DFT results

[rVV10] YAlHfN2 (C2/m): average volume per atom = 14 Å³ per atom
[N12] Ta₂NbCN₂ (#44): formation energy per atom = -0.8 eV/atom
[r2SCAN+D3(BJ)] Bi2OS2 (C2/m) (remark: without LO-TO splitting): highest phonon wavenumber at q = 0 (without LO–TO splitting) = 579 cm^-1
[DFT-LDA] In3VNi2Se6 (P-62m): formation energy per atom = -0.2 eV/atom
[HISS] Y₂Mn₂CoCuGe₄ (#21): calculated electronic band gap = 0.0 eV
[r2SCAN meta-GGA] 211 MAX phase Nb₂AlC: a = 3.104 Å, c-axis lattice parameter = 13.94 Å, ρ_calc = 6.417 g/cm^3, mean NN distance = 2.355 Å; vs expt.: a = 3.103, c = 13.83 Å, density = 6.34 g/cm³ (polycrystal)
[DFT (PBEsol)] CsCd₄P₂As (#123): wavenumber of the lowest-lying optical phonon at the Brillouin zone centre (negative if imaginary) = 36.86 cm^-1
[HSE06 hybrid DFT] Ag2CO3 (P21/m), at 7.5 GPa: wavenumber of the lowest-lying optical phonon at the Brillouin zone centre (negative if imaginary) = 22.43 cm^-1
[PET-OMat-S (machine-learned potential)] Ti₄IrAu (#123): wavenumber of the lowest-lying optical phonon at the Brillouin zone centre (negative if imaginary) = 66.50 cm^-1
[DD-r2SCANH] Y₂H₂SeS₃ (#6): calculated electronic band gap = 3.7 eV
[rigid-ion Morse (force field)] CaSc₂O₄ (#227): vL (polycrystal) = 7.782 km s⁻¹, transverse sound velocity vt of the polycrystalline aggregate = 3.525 km s⁻¹, ΘD (elastic) = 496.7 K
[DFT (PBEsol)] Zr₂N₂O (#139): formation energy per atom = -2.2 eV/atom
[HSE06 hybrid DFT] MgCdPd3Si (R3m), -0.8% uniaxial strain along [1-100]: calculated electronic band gap = 0.0 eV
[DFT (PBEsol)] KTlO₂ (#194): wavenumber of the lowest-lying optical phonon at the Brillouin zone centre (negative if imaginary) = 38.94 cm^-1
[optB86b-vdW] CdSe (Fm-3m) (remark: without LO-TO splitting): highest phonon wavenumber at q = 0 (without LO–TO splitting) = 97 cm^-1; vs expt.: CdSe (wurtzite, P63mc): zone-centre TO phonon = 164 cm⁻¹ (A1)
[r2SCAN meta-GGA] Sr4SSe3 (Pmmm), on the lattice of Ba4SSe3: calculated electronic band gap = 2.9 eV